DFT results

With r²SCAN, we obtain for tetragonal Al3 Cu1 P2 Se2 (No. 115) a 1D u_rms(Cu) at 298 K of 0.127 Å, a 1D u_rms(Al) at 298 K of 0.088 Å, a 1D u_rms(P) at 298 K of 0.082 Å and a 1D u_rms(Se) at 298 K of 0.091 Å. Calculations on monoclinic lithium holmium tetraphosphate (LiHoP4O12) (No. 15) with r²SCAN yield a 1D u_rms(Li) at 298 K of 0.114 Å, a 1D u_rms(Ho) at 298 K of 0.074 Å, a 1D u_rms(P) at 298 K of 0.074 Å and a 1D u_rms(O) at 298 K of 0.098 Å.